[rev-vdW-DF2] Sn-for-O substitution in a freestanding monolayer of SnO (remark: the same atoms are lower as another defect; depends on the cell's size; not checked against measurements): formation energy when neutral (from α-Sn and O2 gas) = 5.36 eV, E_form of the neutral defect, Sn-rich = 2.73 eV, E_form of the neutral defect, O-rich = 7.98 eV
[DFT-HSE06] Te-for-Se substitution in a freestanding monolayer of GaSe (remark: not checked against measurements): neutral formation energy referenced to solid Te and solid Se = 0.58 eV